Calculated properties

When the cleavage of the Si–O bond by aqueous F⁻ in the SiF3-OSi(OH)3 cluster model of SiO2 (2 added explicit waters, c(etchant) = 1 mol/L, along the associative path) is calculated with ωB97M-V/C-PCM//B3LYP-D4 (remark: this method missed its lab check), the overall free-energy barrier ΔG‡ (25 °C, largest climb from the reactants or any earlier minimum) is 48.7 kJ mol⁻¹ and the decadic logarithm of the Eyring–Polanyi rate per bond in s⁻¹ at 25 °C with etchant at 1 mol dm⁻³ is 4.3. We ran r2SCAN-D4/SMD//B3LYP-D4 on the aqueous cleavage of the Si-B bond of Si(OH)3-BH3⁻ (a cluster model of boron-doped silicon) by F⁻ (3 further explicit waters, etchant at 1 mol/L, an alternative to the lowest path found, direct path with no adduct) (remark: this method missed its lab check; continuum solvation is poor at so high a charge) and found that its overall free-energy barrier ΔG‡ (25 °C, largest climb from the reactants or any earlier minimum) is 126.4 kJ mol⁻¹. We ran r2SCAN-D4/SMD//B3LYP-D4 on the aqueous oxidation of the Ge-Ge bond of GeH(GeH3)2-GeH3 (a cluster model of germanium) by ClO⁻ (3 further explicit waters, etchant at 1 mol/L, one-step oxidation) (remark: this method missed its lab check; only the oxidant's O transfer was searched, and its Cl transfer may be much faster; ωB97M-V's barriers for Ge and SiGe are far above those from measured etch rates) and found that its overall free-energy barrier ΔG‡ (25 °C, largest climb from the reactants or any earlier minimum) is 86.9 kJ mol⁻¹ and its decadic logarithm of the Eyring–Polanyi rate per bond in s⁻¹ at 25 °C with etchant at 1 mol dm⁻³ is -2.4. When water attack that cleaves the Hf–N bond of the oxidized hafnium nitride surface model Hf(OH)3-NHHf(OH)3 in an aqueous medium (microsolvated by 3 additional waters, hydrolysis in pure water) is calculated with LC-ωPBE-D3(BJ)/SMD//B3LYP-D4 (remark: this method missed its lab check; the metal has fewer neighbors than in many solids, so may react far more easily than its film; the metal may hold too few waters; ωB97M-V's barriers on metals are below measured ones; forms with a further bridge, which can be much lower, were left out), the overall free-energy barrier ΔG‡ (25 °C, largest climb from the reactants or any earlier minimum) is 71.9 kJ mol⁻¹ and the log10 of the Eyring rate constant per bond (s⁻¹) in pure water at 25 °C is 0.2. When Si–Si hydrolysis of SiH(SiH3)(OH)-SiH3 (silicon cluster model, aqueous, NH3-assisted) (3 added explicit waters, c(etchant) = 1 mol/L, along the associative path) is calculated with PBE0-D3(BJ)/SMD//B3LYP-D4 (remark: this method missed its lab check), the overall free-energy barrier ΔG‡ (25 °C, largest climb from the reactants or any earlier minimum) is 53.1 kJ mol⁻¹ and the decadic logarithm of the Eyring–Polanyi rate per bond in s⁻¹ at 25 °C with etchant at 1 mol dm⁻³ is 3.5. We ran ωB97M-V/SMD//B3LYP-D4 on the SiF2-Si bond along an edge of a ten-atom silicon cage with H caps, as on Si(100), under aqueous H2O2/NH3 oxidation (nonconcerted oxidation, 3 additional explicit H₂O, 1 M preformed etchant complex) (remark: this method missed its lab check) and found that its overall free-energy barrier ΔG‡ (25 °C, largest climb from the reactants or any earlier minimum) is 29.7 kJ mol⁻¹ and its log10 of the per-bond transition state theory rate in s⁻¹ at 25 °C with 1 M preformed etchant complex is 7.6. When aqueous-phase Sn–O bond scission by HF + H3O⁺ in the SnO2 model cluster SnF3-OSn(OH)3 (1 M pre-complexed etchant, +3 explicit H2O, new metal-ligand bond forms first) is calculated with ωB97M-V/SMD//B3LYP-D4 (remark: this method missed its lab check; the metal has fewer neighbors than in many solids, so may react far more easily than its film; the metal may hold too few waters; ωB97M-V's barriers on metals are below measured ones; forms with a further bridge, which can be much lower, were left out), the overall free-energy barrier ΔG‡ (25 °C, largest climb from the reactants or any earlier minimum) is 60.2 kJ mol⁻¹ and the log10 of the per-bond transition state theory rate in s⁻¹ at 25 °C with 1 M preformed etchant complex is 2.2. We ran LC-ωPBE-D3(BJ)/SMD//B3LYP-D4 on neutral hydrolysis in water of the Si–C linkage in SiF3–CH2OH (cluster model of a low-k film as made or after plasma exposure) (in pure water, 3 extra waters treated explicitly, associative pathway other than the most favorable one found) (remark: this method missed its lab check) and found that its overall free-energy barrier ΔG‡ (25 °C, largest climb from the reactants or any earlier minimum) is 130.4 kJ mol⁻¹. We ran ωB97M-V/SMD//B3LYP-D4 on wet HF + H3PO4 etching of the Si–O bond in Si(OH)2–O of the cyclic strained-SiO2 model Si(OH)2O(SiH2O), aqueous (3 more waters included explicitly, 1 mol dm⁻³ etchant with its components already associated, proceeds associatively) (remark: this method missed its lab check) and found that its overall free-energy barrier ΔG‡ (25 °C, largest climb from the reactants or any earlier minimum) is 22.3 kJ mol⁻¹ and its log10 of the per-bond transition state theory rate in s⁻¹ at 25 °C with 1 M preformed etchant complex is 8.9. When the Si-O bond-breaking step in the wet etch of Si(CH3)(OH)2-OSi(OH)3 (cluster model of an organosilicate low-k dielectric) by aqueous HF2⁻ with NH4⁺ (3 more waters included explicitly, 1 mol dm⁻³ etchant with its components already associated, proceeds associatively) is calculated with r2SCAN-D4/SMD//B3LYP-D4 (remark: this method missed its lab check), the overall free-energy barrier ΔG‡ (25 °C, largest climb from the reactants or any earlier minimum) is 53.1 kJ mol⁻¹ and the log10 of the per-bond transition state theory rate in s⁻¹ at 25 °C with 1 M preformed etchant complex is 3.5. We ran r2SCAN-D4/SMD//B3LYP-D4 on HF2⁻ attack on Ge(GeH3)(SiH3)2–H (molecular model of SiGe) in water with rupture of the Ge–H bond (3 additional explicit water molecules, 1 M etchant, direct pathway without adduct formation) (remark: this method missed its lab check; ωB97M-V's barriers for Ge and SiGe are far above those from measured etch rates) and found that its overall free-energy barrier ΔG‡ (25 °C, largest climb from the reactants or any earlier minimum) is 125.1 kJ mol⁻¹ and its decadic logarithm of the Eyring–Polanyi rate per bond in s⁻¹ at 25 °C with etchant at 1 mol dm⁻³ is -9.1. We ran PBE0-D3(BJ)/SMD//B3LYP-D4 on the cleavage of the Zr-O bond in Zr(OSiH3)2(OH)-OSiH3 (a model cluster for Zr silicate) by aqueous H3PO4 (explicit solvation by 3 extra H2O, etchant conc. 1 M, alternate mechanism to the lowest found, via initial addition of the new ligand to the metal) (remark: this method missed its lab check; rough, as a constrained structure stands in for a saddle; the metal has fewer neighbors than in many solids, so may react far more easily than its film; the metal may hold too few waters; ωB97M-V's barriers on metals are below measured ones; forms with a further bridge, which can be much lower, were left out) and found that its overall free-energy barrier ΔG‡ (25 °C, largest climb from the reactants or any earlier minimum) is 59.3 kJ mol⁻¹.